Simulation summary

Ru(0001)-(2×2) with 0.25 ML of O in hcp sites, surface Ru atom (bonded to O and 9 Ru, and to Cl of the adsorbate; 1.1 Å below the adsorbate-free surface's top heavy atom) beside reacted SiMe2Cl2 (split into C2H6ClSi (on O and Ru) and Cl (on Ru)), coverage 0.99 per nm² / r2SCAN+rVV10 (remark: other products may be lower) / Ru-O bond distance: 2.01 Å / minimum bond distance r_min(Ru–Ru): 2.58 Å / max. Ru-Ru bond distance: 2.87 Å / surface–adsorbate Ru–Cl bond length: 2.56 Å